{"compound": "Mo2IrZn", "space_group": "P4/mmm, tetragonal", "method": "SevenNet-0 (machine-learned potential)", "heat of formation [eV per atom]": -0.16}
{"compound": "Fr2NbSeCl5", "space_group": "I4mm, tetragonal", "method": "PET-MAD-S 1.6 (machine-learned potential)", "heat of formation [eV per atom]": -1.84}